Al5Fe6 (No. 12) by r2SCAN => incompressibility 138 GPa
Zn2IrMgLa (No. 44) by r2SCAN => incompressibility 75 GPa
Al4ZnMg (No. 36) by r2SCAN => incompressibility 77 GPa
Ba3ZnTe2O9 (P-3m1) by r2SCAN => incompressibility 128 GPa
MoScO4 (No. 60) by r2SCAN+U => incompressibility 184 GPa
Ni6AlSi (P4/mmm) by r2SCAN => incompressibility 220 GPa
C10H14B2CdCl4N2O4 (P-1) by r2SCAN+rVV10 => incompressibility 21 GPa
AuNi4Hf (No. 216) by r2SCAN => incompressibility 211 GPa
Fe8MoW3 (No. 156) by r2SCAN => incompressibility 220 GPa
PtSmF7 (No. 14) by r2SCAN => incompressibility 52 GPa
ScO6P (No. 14) by r2SCAN => incompressibility 60 GPa
Cu4MgSr2Ge3 (No. 115) by r2SCAN => incompressibility 73 GPa